r2SCAN ΔSCF on r2SCAN+rVV10 geometries gives a surface Zn atom (bonded to 4 O; 1.4 Å below the adsorbate-free surface's top heavy atom) beside reacted SiH2I2 (split into H2ISi (on O) and I (on Zn)) on bare amorphous InGaZnO4 substrate (surface coverage 0.86 nm⁻²) (remark: its lab check passed, but had no case like this; one small patch, and a learned potential made the glass; its calibration, in a metal, may not carry over; other products may be lower) an EB(Zn 2p3/2) (adsorbate-free surface E_vac = 0, calibrated to one experimental line) of 1027.34 eV.